Q: What does PBE give for tetragonal BaFe2As2 [I4/mmm]?
A: The E_form is -0.6 eV/atom.